Calculated properties

HSE06 on r2SCAN+rVV10 geometries gives Sr-Hf codoped zincblende AlN with 4.17% and 4.17% of the cations replaced, respectively (fully relaxed, single Al44Sr2Hf2N48 SQS) (remark: this method missed its lab check) a calculated band-gap energy (counting any defect levels) of 2.97 eV.

DFT-r2SCAN predicts that antimony diffusion via vacancies in niobium carbide (Fm-3m) (C sublattice, paired with V_C, rich limits at the elemental references or the onset of spontaneous vacancy formation, other compounds not considered) (remark: this method missed its lab check; diffusion in real samples may be far faster) has an activation energy of diffusion with equilibrium vacancies, Nb-rich of 3.21 eV and an activation energy of diffusion with equilibrium vacancies, C-rich of 3.27 eV.

DFT-r2SCAN gives O_i point defect near the interface of a-HfO2 on a-InGaZnO4 (in a-InGaZnO4, 0.7 Å from interface 1, nearest neighbours 1 In + 1 O (q = +1) and 1 Ga + 1 In + 1 Zn (q = -2)) (remark: one site in one model; a metastable level in HSE06; the glass itself may hold the carrier; includes a wider rearrangement of the stack; the defect moves or rebonds away from this site; not converged with the cell's size; its depth differs with its charge; the same calculation in HSE06 missed its lab check) a thermodynamic charge-state transition energy (-1/-2) measured from the valence band top of amorphous InGaZnO4 of 1.21 eV.

DFT-r2SCAN predicts that NbN (Fm-3m) (in shear on (110) along [001], other stresses relaxed) (remark: in r2SCAN the structure is unstable, or nearly so, even before it's strained; past the peak, where the crystal may have given way) has a Cauchy shear stress at 49% shear strain of 57.2 GPa.

DFT-r2SCAN gives Mn in solid solution in titanium disilicide (Cmcm) (chemical potentials bounded by the elemental phases or spontaneous vacancy formation, competing compounds not considered) (remark: not checked against measurements) a Ti-rich equilibrium activation enthalpy of interstitial diffusion, with its most stable site as the zero of energy of 4.83 eV and a Si-rich equilibrium activation enthalpy of interstitial diffusion, with its most stable site as the zero of energy of 4.12 eV.

DFT-r2SCAN predicts that a Ga atom (bonded to 4 O at 1.81 to 1.86 Å) in amorphous indium gallium zinc oxide with an atomic ratio of In:Ga:Zn = 2:1:3 (defect-free, melt-quenched sample 7) (remark: such values missed their lab check; a learned potential made the glass) has a ⁷¹Ga quadrupolar coupling constant C_Q of 9.6 MHz and an asymmetry parameter of the nuclear quadrupole interaction of 0.78.

binary-encounter-Bethe (BEB) theory on G0W0 levels//ωB97X-D3(BJ) gives gaseous BMe3(AsH3) (name: (arsine)trimethylboron) (remark: not checked against measurements) a Maxwellian-averaged ionization rate coefficient at an electron temperature of 2 eV of 3.6e-16 m³/s, a Maxwellian-averaged ionization rate coefficient at an electron temperature of 3 eV of 3.4e-15 m³/s, a Maxwellian-averaged ionization rate coefficient at an electron temperature of 5 eV of 2.4e-14 m³/s and a Maxwellian-averaged ionization rate coefficient at an electron temperature of 10 eV of 1.3e-13 m³/s.

HSE06 on r2SCAN geometries predicts that an O atom (bonded to 4 Zn; 3.94 Å from the defect) at interstitial H (charge +1; as a hydroxyl; nearest metals Zn at 2.4 Å, In at 2.6 Å, In at 2.7 Å, Zn at 2.9 Å and Zn at 3.0 Å) in amorphous indium gallium zinc oxide with an atomic ratio of In:Ga:Zn = 1:1:2 (remark: such values missed their lab check; a learned potential made the glass) has a ¹⁷O quadrupole coupling constant (C_Q) of 3.41 MHz.

r2SCAN+rVV10 + harmonic transition-state theory on rescaled r2SCAN geometries and vibrations gives B migration by the interstitial mechanism in Ti2AlN (P63/mmc) (in the fastest direction, within the (001) plane) (remark: not checked against measurements) a log₁₀[D(100 °C)/(m² s⁻¹)] of -22.7, a log₁₀[D(400 °C)/(m² s⁻¹)] of -15.5, a log₁₀[D(800 °C)/(m² s⁻¹)] of -12.2, an activation energy for diffusion from the Arrhenius slope at 400 °C of 1.19 eV and a log₁₀ of the diffusivity prefactor in m²/s at 400 °C of -6.6.

DFT-r2SCAN predicts that a Ga atom (bonded to 5 O; 2.50 Å from the defect) at interstitial H (charge +1; as a hydroxyl; nearest metals In at 2.4 Å, Ga at 2.4 Å, Ga at 2.5 Å, In at 2.6 Å and In at 3.8 Å) in amorphous In-Ga-O with In:Ga = 1:1 (remark: not checked against measurements; a learned potential made the glass; without the cell's charged background, about 0.2 eV higher per unit of positive charge; with the core hole its sign may differ) has an initial-state ΔBE(Ga 1s) vs. the Ga mean in the defect-free film of -0.15 eV and a Ga 1s binding energy shift without final-state effects, relative to the same atom in the absence of the defect of 0.07 eV.

DFT-r2SCAN gives an In atom (with a share of the trapped electrons; neighbours O at 2.12, 2.13, 2.19 and 2.38 Å; nearest metal In at 2.77 Å; 4.03 Å from the defect) at interstitial H (charge -1; as a hydroxyl; nearest metals In at 2.7 Å, In at 2.8 Å, In at 2.9 Å, In at 3.2 Å and In at 3.7 Å) in amorphous In2O3 (remark: such values missed their lab check, which had only other elements; a learned potential made the glass; metals trap two of the electrons, and in HSE06 such forms are almost never as stable as charge +1) a ¹¹⁵In quadrupolar coupling constant C_Q of -303 MHz and an asymmetry parameter of the nuclear quadrupole interaction of 0.20.

ωB97M-V//ωB97X-D3(BJ) gives the gas-phase protolysis Ir(CH2CHCHCH2)Cp + HI → Ir(CH2CHCHCH2)I + CpH (remark: this method missed its lab check on activation energies) an activation enthalpy at 298 K relative to the separated reactants on the singlet surface of 102.7 kJ mol⁻¹.

r2SCAN+rVV10 gives the reaction Si-O + H2 → Si-H + H-O of one molecule with one Si-O bond in amorphous Zn2SiO4 (at one 1.65 Å bond picked for a low product, with the attacked Si bonded to 4 O, and the leaving O to 1 Si and 2 Zn at angles of 91° and 111° to the bond, at the transition state) (remark: a learned potential made the glass; other bonds change too; reducing the cations instead may be far more favourable) a Bader charge on the attacked Si atom of 3.19 e, a QTAIM charge of the leaving O atom of -1.40 e, a Bader charge of the molecule-derived attacking H of -0.43 e and a Bader charge q(H) of the transferred atom of 0.53 e.

r2SCAN ΔSCF on r2SCAN+rVV10 geometries gives an N atom (in H3N2; bonded to 2 H and N, and to Ti of the surface) of the adsorbed product of the step N2H4 → NHNH2* + H* (N2H4 dissociates at a bond to H) on TiN(100) (clean surface) (surface concentration Γ = 0.86 nm⁻²) (remark: not checked against measurements; the program warned about the relaxation's electronic state; the product may have lower forms) a vacuum-referenced N 1s binding-energy shift (work function of the adsorbate-free surface added) vs. gas-phase N2H4 (N bonded to 2 H and N) of -2.44 eV, an initial-state term of ΔEB(N 1s) relative to N bonded to 2 H and N in gaseous N2H4 (adsorbate-free work function φ added to the surface EB) of 0.70 eV and a screening contribution to the N 1s binding energy shift with respect to N bound to 2 H and N in gaseous N2H4 (adsorbate-free surface work function added) of -3.14 eV.

binary-encounter-Bethe (BEB) theory on G0W0 levels//ωB97X-D3(BJ) gives gaseous SnMe2(SiH3) (name: dimethyl(silyl)tin) (remark: not checked against measurements) an electron energy at which the ionization cross section peaks of 59 eV.

r2SCAN molecular dynamics gives one impact of a neutral 25 eV Ne atom on reconstructed β-Si3N4(0001) surface, free of adsorbates (target at 0 K, bombarded at normal incidence, line of incidence 1.78 Å from N (0.8 Å below the surface) and 0.46 Å from Si (1.9 Å below), depth zero at the highest host atom, negative on the vacuum side) (remark: one trajectory, not a mean) a lattice kinetic energy of the slab at time 115.8 fs of 7.12 eV and a lattice kinetic energy of the slab at time 157 fs of 5.44 eV.

PBEsol on HSE06 geometries gives Ta(Hf)–La(Hf) in monoclinic hafnium oxide (P21/c) (charge +1, spin 1/2, about C1 symmetry, nucleus: O with 1 O at 2.09 Å and 4 Hf at 2.21 to 2.49 Å, 2.09 Å from the atom with the most spin) a ¹⁷O A_iso of -52.5 MHz, an anisotropic ¹⁷O hyperfine coupling constant b (A∥ = a + 2b) of -63.9 MHz, a ¹⁷O quadrupolar coupling constant CQ of -5.71 MHz and an integrated spin magnetization in the atom's Voronoi volume of 0.406 electrons.

r2SCAN+rVV10 predicts that a tetragonal P4mm KNbO3(001) slab between two Co-terminated CoAl(001) contacts held at the same potential (16 cation layers, NbO2 below, KO above, CsCl-type CoAl lattice-matched to the film, abrupt interfaces, monodomain, polarization oriented toward the top interface) (remark: not checked against measurements) has an out-of-plane strain εzz in the middle of the film (vs. bulk at the same in-plane lattice constants) of -0.6 % and a mean out-of-plane polar cation–anion displacement δz in the bulk crystal of 0.14 Å.

DFT-r2SCAN predicts that N(O) in rhombohedral barium titanate (remark: the spin is unsure) has a N site-projected magnetic moment inside the PAW augmentation sphere, defect charge +4 of 0.34 μ_B, a N site-projected magnetic moment inside the PAW augmentation sphere, defect charge +1 of 1.11 μ_B and a N site-projected magnetic moment inside the PAW augmentation sphere, defect charge 0 of 0.54 μ_B.

HISS gives a Ga vacancy with added 2 H near the interface of pseudomorphic Al0.25Ga0.75N on GaN(0001) (4.2 Å into the Al0.25Ga0.75N from interface 1, the Ga face, (0001), of GaN against Al0.25Ga0.75N) (remark: one site in one model; a broken-symmetry spin state; the same calculation in HSE06 missed its lab check) a +1/0 CTL relative to the GaN VBM of 1.10 eV.

HSE06 ΔSCF on r2SCAN+rVV10 geometries gives a surface Cu atom (bonded to 2 H and O, and to Si of the adsorbate; 0.3 Å below the adsorbate-free surface's top heavy atom) beside reacted SiH2(NEt2)2 (split into C8H21N2Si (on Cu and O) and H (on Cu)) on Cu2O(111) (clean surface) (surface concentration Γ = 0.81 nm⁻²) (remark: its lab check passed, but had no case like this; another termination may be more stable; the surface is metastable, as it has a lower form; includes a rearrangement of the slab; its calibration, in a metal, may not carry over; other products may be lower; less sure for a transition metal in a compound) a Cu 2p3/2 core-level binding energy (CLBE, from the surface's pre-adsorption vacuum level, aligned to one measured peak) of 938.23 eV.

r2SCAN+rVV10 gives a freestanding (100)-oriented film of GeO2 in the α-PbO2 structure (Pbcn, 12 cation layers thick) (hkl relative to a 4.3 Å × 5.3 Å × 4.8 Å cell, unpassivated) (remark: this method missed its lab check) a percentage change from bulk in the separation of cation layers 1 and 2 (labelled from the surface inwards, mean of upper and lower faces) of -1.6 %, a percentage change from bulk in the separation of cation layers 2 and 3 (labelled from the surface inwards, mean of upper and lower faces) of -0.2 %, a percentage change from bulk in the separation of cation layers 3 and 4 (labelled from the surface inwards, mean of upper and lower faces) of 0.2 %, a percentage change from bulk in the separation of cation layers 4 and 5 (labelled from the surface inwards, mean of upper and lower faces) of 0.1 %, a percentage change from bulk in the separation of cation layers 5 and 6 (labelled from the surface inwards, mean of upper and lower faces) of 0.1 % and a percentage change from bulk in the separation of cation layers 6 and 7 (labelled from the surface inwards, mean of upper and lower faces) of 0.1 %.

DFT-HSE06 gives an N vacancy near the interface of SiO2 on the polar faces of Al0.25Ga0.75N (5.9 Å into the Al0.25Ga0.75N from interface 2, the N face, (000-1), of Al0.25Ga0.75N against SiO2, at a site bonded to 2 Al + 2 Ga) (remark: one site in one model; shallow levels aren't counted) a stable charge state at the VBM of Al0.25Ga0.75N of 3 e and a lowest-energy charge state with the Fermi level at the Al0.25Ga0.75N CBM of -1 e.

r2SCAN ΔSCF gives As on Si's site next to C on Si's site in 4H-SiC (P63mc) (4H polytype, charge +1, on the Si site with 4 C at 1.88 to 1.89 Å, atom: As with 4 C at 1.92 to 1.98 Å, part of the defect) (remark: such values missed their lab check) an As 3d core-level shift with respect to As_Si in the +1 charge state of -0.05 eV, an As 3d initial-state CLS vs. As_Si (q = +1) of -0.03 eV and an As 3d XPS shift due to final-state effects (referenced to arsenic substituting for silicon in the +1 charge state) of -0.02 eV.

ωB97M-V/SMD//B3LYP-D4 gives the second transition structure for Ta-N bond cleavage by H3PO4 in aqueous solution, TaO(OH)2-NHTaO(OH)2 cluster for the oxidised surface of a nitride of Ta (3 further explicit waters, etchant at 1 mol/L, a path on which the metal first binds the new group; at this point: Ta-O forms) a bond order (Wiberg) of the Ta–N linkage to the departing fragment of 0.58, a net atomic charge of the tantalum centre from intrinsic atomic orbitals of 1.92 e, a leaving N atom charge (IAO) of -0.95 e and a forming-bond Ta–O Wiberg index of 0.07.

DD-PBE0 on HSE06 geometries gives Al on La's site next to a vacancy of O in hexagonal La2O3 (P-3m1) (charge +1, spin 1/2, on the O site with 6 La at a mean 2.73 Å, about Cs symmetry, nucleus: La with 6 O at 2.34 to 2.70 Å, with the most spin) (remark: the isotropic part lacks core polarization) a ¹³⁹La isotropic hyperfine coupling constant of 232 MHz and a b(¹³⁹La) (A∥ = a_iso + 2b) of 30.3 MHz.

detailed balance with unit sticking on r2SCAN+rVV10//rev-vdW-DF2 predicts that AlCpI2 adsorbed on Al/Cu-terminated η2-CuAl(001) (axes b < c < a) (remark: the same calculation in rev-vdW-DF2 missed its lab check on binding energies; an adsorbate's ring lies on the surface, and has nearly left its metal) has a log₁₀ of the desorption rate coefficient in s⁻¹ at 200 °C of -8.6, a log₁₀ of the desorption rate coefficient in s⁻¹ at 300 °C of -3.7 and a log₁₀ of the desorption rate coefficient in s⁻¹ at 400 °C of -0.4.

LC-ωPBE-D3(BJ)/SMD//B3LYP-D4 with no outer waters gives the aqueous conversion of [Ce(H2PO4)2(H2O)7]²⁺ (tricapped trigonal prismatic, singlet, ligand bound by 2 phosphoryl O, protonated at phosphoryl O ×4) to [Ce(H2PO4)2(H2O)6]²⁺ (square antiprismatic, singlet, ligand bound by 2 phosphoryl O, protonated at phosphoryl O ×4) (balanced by liquid water; ligand, in any protonation state: phosphate) (remark: not checked against measurements) a standard Gibbs energy change (ΔG°, 25 °C) of -16.2 kJ mol⁻¹.

TASK on r2SCAN geometries predicts that 3C-SiC:Se (F-43m, [Se] = 3.0×10²¹ cm⁻³, 6.25% of C sites) (periodic neutral impurities, r2SCAN lattice of the undoped host, spin-orbit coupling neglected) (remark: the same calculation in HSE06 missed its lab check) has an electron optical effective mass of 0.425 mₑ and a ħω_p of 4.43 eV.

harmonic transition-state theory on rev-vdW-DF2 predicts that the reaction Zr(C2H5)Cp2Cl* → Zr(C2H4)Cp2Cl* + H* on Al-terminated D023-ZrAl3(110) (remark: this method missed its lab check on barriers) has a 200 °C forward rate constant, log10(k/s⁻¹) of 3.6, a 300 °C forward rate constant, log10(k/s⁻¹) of 5.0, a 400 °C forward rate constant, log10(k/s⁻¹) of 6.1 and a log10 of the site-normalized backward rate constant in s⁻¹ at unit coverages, 300 °C of 4.0.

G0W0@ωB97X-D3(BJ)//ωB97X-D3(BJ) predicts that gaseous P(SiMe3)Cl2 (name: dichloro(trimethylsilyl)phosphine) has an electron binding energy of occupied level 1, numbered downward from the highest with degenerate levels taken together of 8.9 eV, an electron binding energy of occupied level 2, numbered downward from the highest with degenerate levels taken together of 11.1 eV, an electron binding energy of occupied level 3, numbered downward from the highest with degenerate levels taken together of 11.4 eV, an electron binding energy of occupied level 4, numbered downward from the highest with degenerate levels taken together of 11.6 eV, an electron binding energy of occupied level 5, numbered downward from the highest with degenerate levels taken together of 11.9 eV and an electron binding energy of occupied level 6, numbered downward from the highest with degenerate levels taken together of 12.8 eV.

rev-vdW-DF2 gives an ordered monolayer of the amine C4H11N (R-NH2 → RNH2*, R = butyl) on unpassivated (001) face of β-Mo2N (areal density 5.54 nm⁻², 1-molecule supercell) (remark: not checked against measurements; r2SCAN+rVV10's magnetism here may be an artefact) a work function of the surface without the monolayer of 4.14 eV.